HSE06 gives H migration by the interstitial mechanism in BAs (space group F-43m) (zinc-blende, charge +1) a 3D migration barrier of 0.73 eV. r²SCAN predicts that a random alloy of Ti5SeTe3 (space group I4/m) has an alloy mixing energy E_mix of 13.0 meV per atom, a regular-solution coefficient of the mixing energy of 0.156 eV per shared site, a density of 5.81 g/cm3 and a relative volume of mixing ΔV_mix/V_Vegard of 1.6 %. r²SCAN with HSE06 band edges gives the Er(Si) defect in diamond cubic silicon (space group Fd-3m) a N_unpaired (excluding 4f, q = +1) of 0.00, a N_unpaired (excluding 4f, q = 0) of 1 and a N_unpaired (excluding 4f, q = -1) of 0.00. r²SCAN+U gives O and P on each other's sites in Cr2P3O11 (space group C2/c) (charge: 0) (remark: ends as another defect, in which an exchanged atom lies far from the site that it was given) a defect formation energy E_form of a closely spaced antisite pair of 7.33 eV. r²SCAN with HSE06 band edges predicts that Sc on Mg's site in MgSO4 (space group Cmcm) has a ZPL for capture of a valence-band hole (initial charge state -1) of 5.18 eV, a structural relaxation energy after a defect of charge -1 captures a hole of 2.71 eV, an average vibrational quantum for hole capture by a center of charge -1 of 51 meV, a lower bound on the electron–phonon coupling strength (Huang–Rhys S) for hole capture at defect charge -1 of 53.1, a classical barrier height Eb for nonradiative h⁺ capture at q = -1 of 0.56 eV and a vertical emission energy for radiative hole capture by the -1 state of 2.47 eV. r²SCAN+rVV10 with HSE06 band edges predicts that the In(Al) defect in copper indium aluminum telluride (Cu2InAlTe4) (space group I-4) (under the most favorable growth conditions for the defect) has a charge-state 0 formation energy (EF at the VB maximum) of 0.04 eV. HSE06 predicts that a hexagonal potassium hexafluorosilicate(21-30) slab (top layer F, then F, a half-occupied layer of F, a half-occupied layer of K, a half-occupied layer of F, F, KSi and F, from the bulk band edges) has an electron affinity of 0.06 eV. r²SCAN+rVV10 predicts that mercury technetium bromide (HgTcBr4) (space group P-1) has a NN Tc–Tc separation of 2.13 Å, a Tc–Br nearest-neighbor distance of 2.49 Å and a Hg–Br nearest-neighbor distance of 2.68 Å. r²SCAN+rVV10 with HSE06 band edges predicts that the Al(Sb) defect in stibnite antimony trisulfide (space group Pnma) (Wyckoff position 4c at (0.35, 0.25, 0.97), growth conditions giving the defect its lowest formation energy) (remark: further charges may be stable) has a formation energy (EF = Eg/2) of 0.68 eV. r²SCAN predicts that calcium titanium oxide (CaTi5O11) (space group Pnma) has a formation enthalpy of -3.36 eV per atom. HSE06 predicts that Al on Ge's site in Cu2CdGeTe4 (space group I-42m) has an acceptor ionization energy (−/0) of 0.04 eV and a trap depth Ec − Et (−/0) of 0.65 eV. r²SCAN with HSE06 band edges predicts that the Y(Ta) defect in fergusonite yttrium tantalate (space group C2/c) (under the most favorable growth conditions for the defect) (remark: further charges may be stable) has a formation energy (EF = Eg/2) of 0.23 eV. r²SCAN+rVV10 with HSE06 band edges gives the O(As) defect in chalcopyrite SnMgAs2 a number of unpaired electrons per defect of charge +1 of 0.00, a number of unpaired electrons per defect of charge 0 of 1 and a number of unpaired electrons per defect of charge -1 of 0.00. HSE06 predicts that As vacancy in Ti2RhIrAs2 (space group Pm) (site 1b at 0.12 0.5 0.88) (remark: further charges may be stable) has a trap level Et − Ev (3−/2−) of 1.37 eV and a trap depth Ec − Et (3−/2−) of 0.36 eV. r²SCAN+rVV10 predicts that an antimony selenide(11-2) slab (space group P2_1/c) (top layer Se, then Se (out of SbSe), a half-occupied layer of Se, Sb (out of SbSe) and Sb) has an E_surf of 0.35 J m⁻². r²SCAN predicts that a Cu2C3S3(110) slab (space group P-1) (top layer Cu, then S and, on the other side, top layer S, then S and CuCS) has an avg. surface energy γs of 0.24 J m⁻² and an average of the principal surface stresses (mean of both faces, tension positive) of 0.7 N/m.